Calculated properties

According to WC, a titanium-for-scandium substitution (site 2 of 2) in YScO3 (R3) (substituted fraction x = 1/8) has a net magnetic moment of the simulation cell (spin only) of 1 μ_B and a maximum local spin moment of 0.747 μ_B. According to r²SCAN, Ga substituting for Pb in tetragonal PbTiO3 (P4mm) (25% Ga) has a net magnetic moment of the simulation cell (spin only) of 1 μ_B. At the r²SCAN level, a neutral O vacancy (site 5 of 8) in SrTi2O5 (C2) (48-atom cell) shows a net magnetic moment of the simulation cell (spin only) of 2 μ_B and a maximum local spin moment of 0.576 μ_B. At the r²SCAN level, Si substituting for N (site 6 of 8) in Sc4GaAl3N8 (Cm) (1 in 24) shows a net magnetic moment of the simulation cell (spin only) of 1 μ_B and a maximum local spin moment of 0.068 μ_B. At the B3LYP level, a neutral gallium antisite on the arsenic site (next to 2 Al and 2 Ga) in GaAl5P4As2 (Cm) (calculated in a cell of 36 atoms) (remark: doubtful) shows a net magnetic moment of the simulation cell (spin only) of 2 μ_B. At the r2SCAN+D4 level, a gallium-for-mercury substitution in AgHg2AlTe4 (I-42m) (substituted fraction x = 1/8) (remark: doubtful) shows a net magnetic moment of the simulation cell (spin only) of 0.250 μ_B and a maximum local spin moment of 0.048 μ_B. According to r2SCAN+D3(BJ), a neutral As interstitial in Cs2Sr2AsBi (P4mm) (24-atom cell) has a net magnetic moment of the simulation cell (spin only) of 1 μ_B and a maximum local spin moment of 0.218 μ_B. At the HISS level, a neutral Ti vacancy in Mg2Ti3AlS8 (R-3m) (28-atom cell) shows a net magnetic moment of the simulation cell (spin only) of 2 μ_B and a maximum local spin moment of 0.873 μ_B. According to r2SCAN+D3(BJ)-ATM, Sc substituting for Cd in chalcopyrite CdSnP2 (I-42d) (1 in 8) (remark: doubtful) has a net magnetic moment of the simulation cell (spin only) of 0.407 μ_B and a maximum local spin moment of 0.126 μ_B. According to r2SCAN+D4, a neutral As vacancy (site 1 of 2) in K2As3 (Fmmm) (30-atom cell) has a net magnetic moment of the simulation cell (spin only) of 1 μ_B and a maximum local spin moment of 0.155 μ_B. According to DFT-LDA, P substituting for Se in Mo2SSeTe2 (P1) (1 in 6) (remark: doubtful) has a net magnetic moment of the simulation cell (spin only) of 0.000 μ_B and a maximum local spin moment of 0.000 μ_B. According to optB88-vdW, a lead-for-yttrium substitution in YAlO3 perovskite (substituted fraction x = 1/8) has a net magnetic moment of the simulation cell (spin only) of 0.995 μ_B and a maximum local spin moment of 0.230 μ_B. At the GGA-PBEsol level, a niobium-for-hafnium substitution (6-fold site) in Ca4Hf4O11 (Pm) (substituted fraction x = 1/8) (remark: doubtful: the moment doesn't fit the electron count, so bands are partly filled on this k-mesh) shows a net magnetic moment of the simulation cell (spin only) of 0.555 μ_B and a maximum local spin moment of 0.245 μ_B. At the r²SCAN level, Zn substituting for Al (site 1 of 2) in RbAlS2 (C2) (12.5% Zn) shows a net magnetic moment of the simulation cell (spin only) of 0.998 μ_B and a maximum local spin moment of 0.115 μ_B. According to r²SCAN, a bismuth-for-manganese substitution in K2MnH6 (Fm-3m) (substituted fraction x = 1/4) (remark: doubtful: the run may have ended in a false, metastable or unconverged electronic or spin state) has a net magnetic moment of the simulation cell (spin only) of 8 μ_B. According to GGA-PBEsol, a nitrogen-for-oxygen substitution in BaIn2O4 (I41/amd) (substituted fraction x = 1/16) has a net magnetic moment of the simulation cell (spin only) of 0.999 μ_B and a maximum local spin moment of 0.521 μ_B.